* a-Si:H supercell of composition H₁₂Si₁₀₈ (hydrogen atomic fraction 10%), reaction Si-H + HCl → Si-Cl + H2 of one molecule with one Si-H bond, at one 1.49 Å bond picked for a low transition state, with the attacked Si bonded to H at 1.49, Si at 2.34, Si at 2.36 and Si at 2.37 Å, and the leaving H to 1 Si, at the transition state: r²SCAN+rVV10 (remark: a learned potential made the glass; other bonds change too; the highest of 3 saddles; a higher saddle may lie on the way) imag. freq. (rest of host fixed) 401 cm^-1, distance between the attacked Si and the leaving H 1.89 Å, Si–Cl_mol distance at the attacked Si 3.53 Å, d(Cl_molecule–H_transferred) 3.05 Å, distance between the leaving H and the transferred H 0.79 Å
* (2×1)-reconstructed Si(100) surface with each dimer atom capped by a single H, band of the symmetric C-H stretch of CH3 bonded to O (3 modes per cell) at the reacting site after the step Si-H* + Hf(OMe)4 → Si-Hf(OMe)3* + MeOH, 1.2 nm² surface cell: r²SCAN+rVV10 (remark: the product may have lower forms) average length of the stretching bonds 1.095 Å, interatomic force constant along the bond axis, from the Cartesian Hessian 29.0 eV/Å²
* 5-layer stack of BN in Ab Bc Cb Bc Ca stacking, stacking listed bottom to top, anions in uppercase: optB86b-vdW (remark: not checked against measurements; this method probably binds layers somewhat too strongly) interlayer binding energy per unit area per interface 25.45 meV/Å²
* 2H-MoTe₂:Br (P63/mmc, [Br] = 5.4×10²⁰ cm⁻³, 2.08% of Te sites), bulk layered crystal, periodic array of neutral dopants, at the undoped r2SCAN+rVV10 lattice, site symmetry m: r²SCAN+rVV10 (remark: not checked against measurements; another form is close in energy, and other methods may prefer it) interatomic distance from Br averaged over its first nearest neighbors (1NN) 2.657 Å, smallest first-neighbour distance around bromine 2.626 Å, longest bond distance from Br to its first coordination shell 2.672 Å, Br off-center displacement 0.16 Å, magnetic moment per impurity atom 0.99 μ_B, mean bond distance between the atom to be replaced and its first neighbours in the perfect host crystal 2.722 Å
* Si-H bond oxidation of SiH₃-H by H₂O₂/HCl in water, 3 additional explicit water molecules, 1 M preassociated etchant, single-step oxidation: LC-ωPBE-D3(BJ)/SMD//B3LYP-D4 (remark: this method missed its lab check; the change with temperature is unreliable) per-bond log10 TST rate (rate in s⁻¹) for 1 M preassociated etchant at T = 80 °C -12.9
* β-Si₃N₄(0001) (6.0 NH₂/nm², 6.0 NH/nm²), C atom (in a molecule with no bond to the surface; bonded to 3 H and C) of intact adsorbed BuOH, adsorbate coverage of 0.67 per nm²: r²SCAN on r²SCAN+rVV10 geometries Bader charge on C in the ground state 0.03 e, atoms-in-molecules (AIM) charge on C with the core vacancy present and its charge counted -1.12 e, change in adsorbate Bader electron population from the ground state to the core-hole state (overestimates electron transfer) 0.06
* InGaZnO₄ (amorphous, quench rate = 3 K/ps), O atom (bonded to 1 In, 1 Ga and 1 Zn at 1.85 to 2.10 Å), pristine, quenched model 6: HSE06 on r²SCAN geometries (remark: such values missed their lab check; a learned potential made the glass) ¹⁷O QCC (C_Q) 5.27 MHz
* a-Al₂O₃ on bixbyite-type In₂O₃(001), Fe on In's site with added H (charge +1; spin moment 5 μB; 3.8 Å into the bixbyite In2O3 from the interface; nearest its centre are Fe at 1.1 Å, H at 1.1 Å and O at 1.3 Å) in a stack: PBEsol on HSE06 geometries (remark: atoms' shifts narrowly missed their lab check; one small model of the interface) initial-state shift in the 1s binding energy of one oxygen atom caused by the defect centered 3.9 Å away 0.35 eV, initial-state shift in the 1s binding energy of one oxygen atom caused by the defect centered 4.0 Å away 0.29 eV, initial-state shift in the 3d binding energy of one indium atom caused by the defect centered 4.1 Å away 0.25 eV, initial-state shift in the 3d binding energy of one indium atom caused by the defect centered 4.2 Å away 0.29 eV